formula & symmetry & system & functional & E(ε) − E(0) [meV/atom] & mean biaxial stress (tension positive) [GPa] \\
\hline
barium calcium tungsten sulfide Ba$_{2}$CaWS$_{6}$ & #87 & (001) biaxial strain, ε = -3% & DFT-PBEsol & 14.75 & -3.401 \\
KLaHfSnO$_{6}$ & #99 & (001) biaxial strain, ε = +1.2% & DFT-PBEsol & 3.632 & 3.786 \\
pyrochlore Lu$_{2}$Ti$_{2}$O$_{7}$ & #227 & (001) biaxial strain, ε = -2% & DFT-PBE & 11.32 & -8.014 \\
Ga3Li & Pm-3m & -2.4% biaxial strain in the (111) plane & PET-OMAD-S (machine-learned potential) & 4.830 & -2.136 \\